Simulation summary

Crystal & Symmetry & System & experiment & Method & ΔEf [eV atom⁻¹] \\
\hline
CaZn₂P₂ & P3̄m1, trigonal & - & - & DFT-r2SCAN & -0.85 \\
KCuSe & P63/mmc & - & - & r2SCANh & -0.87 \\
ZnSnNb₂O₈ & C2/c, monoclinic & - & - & DFT-r2SCAN & -2.45 \\
LaMgSb2 & P4/nmm & - & - & DFT-r2SCAN & -0.92 \\
Nb₂Ni₅ & Ibam, orthorhombic & - & - & DFT-r2SCAN & -0.20 \\
MoCd7Sn8Sb8As8 & P1 & - & - & r2SCAN+rVV10 & -0.03 \\
In₃GaSb₄ & P4̄3m, cubic & - & - & r2SCAN+rVV10 & -0.19 \\
ZnInGaS₄ & I4̄, tetragonal & - & - & r2SCAN+rVV10 & -0.85 \\
CaWO4 & I41/a & - & formation enthalpy -1645.2 kJ/mol (scheelite, 298.15 K) & r2SCAN+rVV10 & -2.92 \\
BiCu18Sc17O36 & P-3m1 & - & - & r2SCANh & -2.53 \\
Y₅Pd₂ & C2/c, monoclinic & - & - & DFT-r2SCAN & -0.53 \\
BeHgSi₂P₄ & I4̄, tetragonal & - & - & DFT-HSE06 & -0.26 \\
La₃Cu₄Ge₄ & Immm, orthorhombic & no spin & - & DFT-r2SCAN & -0.63 \\
Bi₂Si₂O₇ & C2/m, monoclinic & - & - & DFT-HSE06 & -2.10 \\
LuAsO4 & I41/amd & - & - & DFT-r2SCAN & -2.58 \\
Ti₄CO & I4₁md, tetragonal & - & - & DFT-r2SCAN & -1.38 \\
HfCuAl & Amm2, orthorhombic & - & - & DFT-r2SCAN & -0.39 \\
Sc2Sb & P4/nmm & - & - & DFT-r2SCAN & -0.90 \\
LaMg₄Pd₂ & P4₂/mnm, tetragonal & - & - & DFT-r2SCAN & -0.53 \\
Na16Pt7SnH16F64 & C2/m & - & - & DFT-r2SCAN & -2.17 \\
BaIr₂O₆ & P3̄1m, trigonal & - & - & DFT-HSE06 & -1.23 \\
CePd₂In & P6₃/mmc, hexagonal & - & - & DFT-r2SCAN & -0.80 \\
La8MgGa7O24 & P-1 & - & - & DFT-HSE06 & -2.77 \\
delafossite LuAgO₂ & - & - & - & DFT-HSE06 & -2.34 \\